Calculated properties

PBEsol run on Fe5B2Si (I4/mcm), Cd substituting for Si, 1 in 4 (remark: doubtful: it relaxed to a cell whose proportions differ from the given one's by over 8%) finished: density of states within about 0.4 eV of the Fermi energy = 0.872 states/eV per atom, spin polarization near the Fermi level = -39.95 %, total spin magnetic moment of the cell = 32.61 μ_B, largest local spin magnetic moment μ_spin = 1.987 μ_B
r2SCAN run on Mn1 Rh3 Ti4 (P4/mmm, no. 123) (remark: doubtful: the cells may differ in a second way, such as a distortion that only some of them made, so their differences needn't come from the stated change) finished: density of states within about 0.4 eV of the Fermi energy = 0.819 states/eV per atom